Computed values

La1 P2 Ti1 in R-3m was studied in r2SCAN, where its optical dielectric constant (real part, 633 nm) equals 7.3 and its imaginary part of the dielectric constant at a wavelength of 633 nm equals 13. Cl8 H2 K1 Os1 in P-1 was studied in r2SCAN+rVV10 shifted to the HSE06 gap, where its n(589 nm) at 49° from the b axis equals 2.16, its n(589 nm) at 41° from c equals 2.24 and its n(589 nm) at 15° from the a axis equals 2.38. Within r2SCAN+rVV10, Au1 Mn1 Te2 in P2_1/m is found to have a ΔHf of -0.2 eV atom⁻¹. Within r2SCAN, Ag1 Al2 Au4 Mg1 in R-3m is found to have an interband contribution to ε2 at 3 eV of 6.2 and an interband contribution to ε2 at 5 eV of 3.8.